clean (100) surface of silicon with buckled dimers in a p(2×2) arrangement, one impact of a neutral 25 eV Br atom, normally incident on a substrate at 0 K, aimed 0.1 Å off the outermost silicon atom, along a line 0.10 Å from top-layer silicon and 1.82 Å from silicon 1.4 Å beneath the top, when the projectile experiences its largest force
functional: PBEsol on r²SCAN geometries
remark: not checked against measurements; one trajectory, not a mean
E_pot relative to the resting slab plus the isolated projectile: 4.05 eV